We ran PBEsol on the (10-11) surface of Ta7Fe6 (R-3m) (8.4 Å film) and found that its surface energy is 3.37 J/m2.
We ran r2SCAN on a (110)-oriented surface of Rh4CoNi5 (C2/m, monoclinic) (10.5 Å film) and found that its surface energy is 2.55 J/m2.
We ran vdW-DF3-opt1 on a (001)-oriented surface of Cu6Zn5Ge (P2/m, monoclinic) (19.1 Å film) (remark: doubtful: it includes the strain energy of another functional's geometry) and found that its surface energy is 1.27 J/m2.
We ran r2SCAN on a (010)-oriented surface of ZrPtGe (Pnma, orthorhombic) (5.9 Å film) and found that its surface energy is 2.12 J/m2.
When a (010)-oriented surface of orthorhombic nickel monogermanide (5.1 Å film) is calculated with LDA (remark: doubtful: it includes the strain energy of another functional's geometry), the surface energy is 1.74 J/m2.
When a (010)-oriented surface of Ba2SrAg (Pnma, orthorhombic) (16.6 Å film) is calculated with r2SCAN, the surface energy is 0.38 J/m2.
When a (010)-oriented surface of AlCu (P21/m, monoclinic) (6.0 Å film) is calculated with PBEsol, the surface energy is 1.55 J/m2.
We ran MS0 on a (100)-oriented surface of Sr2Ti2As2OF2 (I4/mmm, tetragonal) (8.0 Å film) (remark: doubtful: it includes the strain energy of another functional's geometry) and found that its surface energy is 1.06 J/m2.
We ran PBEsol on a (001)-oriented surface of ScPtIn2 (Cmcm, orthorhombic) (11.4 Å film) and found that its surface energy is 1.33 J/m2.
When the (001) surface of Zr4Al (I4/m) (8.5 Å film) is calculated with r2SCAN, the surface energy is 1.60 J/m2.
When the (100) surface of TiPd2Sn (I4/mmm) (8.5 Å film) is calculated with PBEsol, the surface energy is 1.67 J/m2.
We ran HISS on a (110)-oriented surface of SrCaAuN (Cmcm, orthorhombic) (10.8 Å film) (remark: doubtful: it includes the strain energy of another functional's geometry) and found that its surface energy is 1.09 J/m2.
When a (010)-oriented surface of ScNbCo2Sb2 (Pmn21, orthorhombic) (8.4 Å film) is calculated with PET-OMat-S (machine-learned potential), the surface energy is 1.71 J/m2.
When a (11-20)-oriented surface of In4NP3 (P3m1, trigonal) (10.0 Å film) is calculated with BEEF-vdW (remark: doubtful: it includes the strain energy of another functional's geometry), the surface energy is 0.43 J/m2.
When a (110)-oriented surface of InSn2Sb (I-42d, tetragonal) (9.3 Å film) is calculated with HSE06 (remark: doubtful: it includes the strain energy of another functional's geometry), the surface energy is 0.53 J/m2.
When the (100) surface of PtAu3In2 (C2/m) (19.0 Å film) is calculated with r2SCAN+SOC (remark: doubtful: it includes the strain energy of another functional's geometry), the surface energy is 0.98 J/m2.
When a (101)-oriented surface of NiAuSn4 (P4/mmm, tetragonal) (11.2 Å film) is calculated with PBEsol, the surface energy is 0.56 J/m2.
When a (010)-oriented surface of dinickel silicide (Pmmn, orthorhombic) (9.4 Å film) is calculated with PBEsol, the surface energy is 2.21 J/m2.
When a (001)-oriented surface of Pt2Cu5 (C2/c, monoclinic) (13.6 Å film) is calculated with PBEsol, the surface energy is 2.22 J/m2.
When a (10-10)-oriented surface of MgYAl4 (P-3m1, trigonal) (14.3 Å film) is calculated with r2SCAN, the surface energy is 1.07 J/m2.
When the (001) surface of K2Pd3Te4 (Fmmm) (20.2 Å film) is calculated with MACE-MPA-0 (machine-learned potential), the surface energy is 0.05 J/m2.
When a (110)-oriented surface of Ca5PdAu4 (P4/mmm, tetragonal) (7.5 Å film) is calculated with PET-OMAD-S (machine-learned potential), the surface energy is 0.66 J/m2.
When a (110)-oriented surface of MgNi2Al (Fm-3m, cubic) (6.2 Å film) is calculated with EAM (force field), the surface energy is 0.88 J/m2.
When a (100)-oriented surface of Y2Sc2Ge2N (I4/mmm, tetragonal) (10.6 Å film) is calculated with r2SCAN, the surface energy is 1.48 J/m2.
We ran PBEsol on a (110)-oriented surface of Pt5Pd (P4/mmm, tetragonal) (5.9 Å film) and found that its surface energy is 2.21 J/m2.
When a (11-20)-oriented surface of In4GaAs5 (R3m, rhombohedral) (4.2 Å film) is calculated with PBEsol, the surface energy is 0.45 J/m2.
We ran MACE-MPA-0 (machine-learned potential) on a (101)-oriented surface of scheelite calcium wolframate (14.2 Å film) and found that its surface energy is 0.64 J/m2.
We ran PET-MAD-S 1.6 (machine-learned potential) on a (100)-oriented surface of AuCu2In4 (C2/m, monoclinic) (7.1 Å film) and found that its surface energy is 0.93 J/m2.
We ran r2SCAN+D3(BJ)-ATM on a (0001)-oriented surface of Pt2Cu (P63/mmc, hexagonal) (6.6 Å film) and found that its surface energy is 1.34 J/m2.
When a (110)-oriented surface of SrCaInN (Cmcm, orthorhombic) (10.6 Å film) is calculated with PET-MAD-S 1.6 (machine-learned potential), the surface energy is 0.91 J/m2.
We ran r2SCAN on a (100)-oriented surface of LaNb2Al4 (I4/mmm, tetragonal) (3.5 Å film) and found that its surface energy is 1.76 J/m2.
When a (11-20)-oriented surface of Ac2S2Te (P-3m1, trigonal) (9.7 Å film) is calculated with HSE06, the surface energy is 0.64 J/m2.